At the DFT-PBE level, scotlandite (lead sulphite) ((010)-plane biaxial strain: +2.25%, cell clamped out of plane) shows a computed bandgap of 3.22 eV.
At the DFT-r2SCAN level, HfNb3O8 (Pmmm) (+1.6% (001) biaxial strain) shows a computed bandgap of 0.00 eV.
According to DFT-PBE, FeCoZnSi (F-43m) (at 6 GPa) has a lattice parameter a of 5.714 angstrom, a D_calc of 7.415 g/cm³, a nearest-neighbor distance averaged over all atoms of 2.474 angstrom, a d_min(Co–first shell) of 2.474 angstrom, a distance from cobalt to the furthest atom in its first coordination sphere of 2.474 angstrom and a (V − V_0)/V_0 of -3.694 %.
According to MACE-MPA-0 (machine-learned potential), GaAlO3 (R3c) (+0.8% [0001] uniaxial strain) has a strain energy of 0.578 meV per atom and a uniaxial stress (tension positive) of 2.493 GPa.